Calculated properties

We ran r²SCAN on t-phase HfO2 (space group P42/nmc) with 6.25 cation% Lu and 6.25 cation% Nb (unstressed, disorder represented by a single Hf28Lu2Nb2O64 quasirandom cell) (remark: not checked against measurements; the tetragonal cell is distorted, and is tetragonal only on average; the cell is held, and may deform if free) and found that its mean electronic dielectric constant is 4.77.
We ran r2SCAN+rVV10 on the reaction SiH2Cl2(g) → SiHCl2* + H* (dissociative adsorption) at the two atoms of one dimer (bare Si and bare Si) on otherwise bare Ge(001)-2×1 surface with a full top layer of Si atoms (lateral cell area of 2.56 nm²) and found that its Si-Si bond length of the newly formed bond in the product is 2.32 angstrom and its product-state bond length of the newly formed H–Si bond is 1.49 angstrom.
We ran r2SCAN with HSE06 band edges on In(Ge) in germanium (Ge) (remark: an unsure finite-size correction; spin-orbit coupling matters here, and is left out; may be too deep; only probably shallow; this method missed its lab check) and found that its acceptor level (0/-) above E_v is 0.06 eV and its acceptor level (0/-) below E_c is 0.70 eV. When Ge (Fd-3m) is measured, the defect level above the valence band is 11.7 meV (for In, shallow acceptor, p-type, photothermal ionisation spectroscopy). When Ge (diamond, Fd-3m) is measured, the defect level above the valence band is 0.012 eV (for In, shallow acceptor).
We ran r2SCAN+rVV10 on pseudomorphic molybdenum on tantalum (110) (2 ML thick) and found that its WF is 4.54 eV, its shortest distance between the first layer and substrate Ta atoms is 2.77 angstrom, its Bader charge q per atom, first atomic layer is -0.11 e, its surface-layer spin moment per atom, magnitude, from Hirshfeld analysis is 0.00 μ_B and its d-band centre of the outermost atomic layer, referenced to the Fermi energy is -0.02 eV.
When gaseous Al(CF3)2 (name: bis(trifluoromethyl)aluminium) is calculated with B2GP-PLYP-D3(BJ)//ωB97X-D3(BJ) (remark: not checked against measurements), the IE_v is 9.16 eV, the adiabatic ionization energy (rearranged cation) is 4.94 eV, the vertical electron affinity EA_v is 2.04 eV, the AEA is 2.55 eV and the first VDE of the corresponding monoanion is 3.00 eV.
We ran RPBE//rev-vdW-DF2 on the reaction Ir(cod)(Cp)* → Ir(cyclo[CCHCHCHCH])(cod)* + H* on Ir(211) (cod: 1,5-cyclooctadiene) (remark: this method puts whole depositions too far uphill) and found that its energy of reaction with all species adsorbed separately is -2.61 eV.
We ran transition-state theory on ωB97M-V//r2SCAN+rVV10 on the reaction O-[C3H9Si]* + WF6 → O-WF5* + [C3H9Si]F at a full inhibitor layer of (dimethylamino)trimethylsilane (bound by SiMe3(NMe2) + H* → SiC3H9* + C2H7N; 2.8 per nm²), less one molecule per cell, on a-SiO2 with a surface OH coverage of 4.1 per nm² (at a gas pressure of 10 Pa, in a 1.45 nm² simulation cell) (remark: not checked against measurements; one patch of a glass that a learned potential made; the slab has a lower form; with estimated vibrations) and found that its log10 of the net rate per site in s⁻¹ at 250 °C, ignoring competing reactions is -13.4, its log10 of the net rate per site in s⁻¹ at 400 °C, ignoring competing reactions is -10.5 and its log10 of the net rate per site in s⁻¹ at 550 °C, ignoring competing reactions is -8.6.
When the H(i)–O(i) center in m-zirconium(IV) oxide (charge 0, spin 1/2, about C1 symmetry, nucleus: H with 1 O at 0.97 Å and 1 Zr at 2.54 Å, part of the defect, 2.31 Å from the atom with the most spin) is calculated with HSE06 (remark: this charge is never the stable one), the ¹H isotropic hyperfine coupling constant is -18.0 MHz, the electron–nuclear dipolar coupling A_dip of ¹H (A∥ = A_iso + 2A_dip) is 13.7 MHz, the Voronoi atomic spin population ρ is 0.002 electrons, the PAW-sphere s spin population of the atom is -0.004 electrons and the l = 1 component of the spin population in the atom's PAW sphere is 0.002 electrons.
When Cp adsorbed on Si-terminated C49-TiSi2(021) (axes a < c < b) is calculated with rev-vdW-DF2, the Bader charge on the adsorbate (net) is -0.61 e, the ΔΦ upon adsorption (1 adsorbate per 1.36 nm²) is -0.40 eV and the wavenumber of the stiffest harmonic adsorbate mode is 3141 1/cm.
When the aqueous reaction SiF(NHSiH3)3 + H3PO4 → SiH3(NH2) + SiF(NHSiH3)2(OP(O)(OH)2) (undissociated molecules at 1 mol/L in pure water, no explicit solvent) is calculated with LC-ωPBE-D3(BJ)/SMD//B3LYP-D4 (remark: checked against only a few measurements), the G(products) − G(reactants) at 25 °C is -26.6 kJ/mol.
We ran HISS on an O vacancy with added H and OH near the interface of amorphous SiO2 on amorphous InGaZnO4 (model 2) (at a depth of 1.7 Å in amorphous SiO2 from interface 1) (remark: one site in one model; a lower structure may be missing; not checked against measurements) and found that its binding energy (positive if bound) relative to a free H atom and a free OH radical (charge 0 before and after) is 8.32 eV and its binding energy (positive if bound) relative to a free H atom and a free OH radical (Fermi level at the CBM of amorphous InGaZnO4) is 8.32 eV.
When dissociation of adsorbed CH3NCH2 into CH3NCH* and H* on Si-terminated Mo3Si(110) is calculated with harmonic transition-state theory on optB88-vdW//rev-vdW-DF2 (remark: the same calculation in rev-vdW-DF2 missed its lab check on barriers), the 200 °C forward rate constant, log10(k/s⁻¹) is 6.6, the 300 °C forward rate constant, log10(k/s⁻¹) is 7.9, the 400 °C forward rate constant, log10(k/s⁻¹) is 8.8, the lg(k_rev/s⁻¹) at 300 °C, site-normalised, unit coverages is 10.8 and the log10 of the reactive uptake coefficient per gas-surface collision at T = 300 °C is 0.0.
When As(Mg) in magnesium monoxide (MgO) (charge state +3, free-carrier scattering neglected, defect concentration 1 × 10²⁰ cm⁻³) is calculated with r2SCAN + T-matrix and Boltzmann transport (remark: this method missed its lab check on dopants that give free carriers; the defect's scattering is probably a little low), the mode-averaged phonon-defect scattering rate at 2 THz with only the interatomic force constants (IFCs) perturbed is 0.64 ns⁻¹, the mode-averaged phonon-defect scattering rate at 3 THz with only the interatomic force constants (IFCs) perturbed is 2.7 ns⁻¹, the mode-averaged phonon-defect scattering rate at 4 THz with only the interatomic force constants (IFCs) perturbed is 7.3 ns⁻¹, the mode-averaged phonon-defect scattering rate at 6 THz with only the interatomic force constants (IFCs) perturbed is 90 ns⁻¹, the mode-averaged phonon-defect scattering rate at 8 THz with only the interatomic force constants (IFCs) perturbed is 130 ns⁻¹ and the mode-averaged phonon-defect scattering rate at 12 THz with only the interatomic force constants (IFCs) perturbed is 190 ns⁻¹.
We ran ωB97M-V//ωB97X-D3(BJ) on the gas-phase dissociative ionization e⁻ + MoO2(OiPr) → MoO(OiPr)⁺ + O + 2 e⁻ (remark: not checked against measurements) and found that its thermodynamic energy threshold E_thr at 0 K is 13.66 eV.
When an O vacancy with added N near the interface of amorphous Al2O3 on amorphous In3GaZn2O8 (2.6 Å into the amorphous In3GaZn2O8 from interface 1) is calculated with TASK (remark: one site in one model; shallow levels aren't counted; includes a wider rearrangement of the stack), the equilibrium charge state for E_F = E_VBM of a-In3GaZn2O8 is 3 e and the stable charge state at the CBM of amorphous In3GaZn2O8 is -1 e.
When the reaction Al(CH3CH(CH2)CH3)3* + IrCl(CO)3* → Al(CH3CH(CH2)CH3)3Cl* + Ir(CO)3* on Al/Ir-terminated IrAl(110) is calculated with harmonic transition-state theory on optB88-vdW//rev-vdW-DF2 (remark: the same calculation in rev-vdW-DF2 missed its lab check on barriers; a bond is so stretched that an adsorbate may be little more than its pieces; only an estimate, as no saddle converged), the lg(k_rev/s⁻¹) at 300 °C, site-normalised, unit coverages is 6.7.
When substitutional Ir on the Cu site at the (111) intrinsic stacking fault in copper (Cu) (Fm-3m) is calculated with r²SCAN (remark: this method missed its lab check), the change in fault energy per 1% of sites, estimated for a dilute random solid solution is 0.6 mJ/m².
We ran B2GP-PLYP-D3(BJ)//ωB97X-D3(BJ) on the gas-phase ion-pair dissociation e⁻ + V(CF3)Cl3 → V(CF3)Cl2⁺ (rearranged) + Cl⁻ + e⁻ (remark: not checked against measurements) and found that its thermodynamic energy threshold E_thr at 0 K is 7.73 eV.
When Al2Y (Fd-3m) is calculated with HSE06 (remark: not checked against measurements), the S_F, summed over both spins is 16.8 Å⁻², the ⟨v_F⟩ is 6.02 ×10⁵ m/s and the density of states at the Fermi level is 0.419 states/(eV atom).
We ran LAK on r2SCAN geometries on an O atom (bonded to 1 In and 2 Zn; 3.84 Å from the defect) at an O vacancy (charge 0; the missing O was bonded to 1 In, 1 Ga and 1 Zn; nearest metals Ga at 1.5 Å, In at 1.9 Å, Zn at 3.0 Å, Zn at 3.4 Å and Zn at 3.7 Å) in amorphous InGaZnO4 of low density (5.24 g/cm³) (remark: such values missed their lab check; a learned potential made the glass) and found that its ¹⁷O quadrupole coupling constant (C_Q) is 5.12 MHz.
When dissociation of adsorbed Ru(cyclo[CH2CHCHCHCHCH])(CO)3 into Ru(CO)3* and cyclo[CH2CHCHCHCHCH]* on Ru(0001) is calculated with harmonic transition-state theory on RPBE//rev-vdW-DF2 (remark: the saddle is mainly another motion than the bond's breaking), the 200 °C forward rate constant, log10(k/s⁻¹) is 13.0, the 300 °C forward rate constant, log10(k/s⁻¹) is 13.1, the 400 °C forward rate constant, log10(k/s⁻¹) is 13.1 and the lg(k_rev/s⁻¹) at 300 °C, site-normalised, unit coverages is 4.1.
When a Ga atom (bonded to 4 O; 3.84 Å from the defect) at an O vacancy (charge 0; the missing O was bonded to 1 Ga and 3 Zn; nearest metals Zn at 1.5 Å, Ga at 1.5 Å, Zn at 2.0 Å, Zn at 2.3 Å and Zn at 3.4 Å) in amorphous oxide with a metal composition of In:Ga:Zn = 1:3:6 is calculated with HSE06 on r2SCAN geometries (remark: such values missed their lab check; a learned potential made the glass), the ⁷¹Ga QCC (C_Q) is 10.2 MHz.
We ran GGA-PBEsol on Sc3RuC4 (Immm) (relaxed using the r2SCAN functional, a the shortest axis and c the longest) (remark: the lattice has imaginary phonons at 295 K in one or more functionals) and found that its G/A (ballistic) across (111) is 0.379 ×10¹⁵ S/m².
When the aqueous cleavage of the Si-O bond of SiF2-O in the ring SiF2O(SiH2O)3 (a cluster model of SiO2) by water (3 further explicit waters, in pure water, associative path) is calculated with LC-ωPBE-D3(BJ)/SMD//B3LYP-D4 (remark: this method missed its lab check), the product-complex free energy at 25 °C, referenced to the free reactants is 23.1 kJ/mol.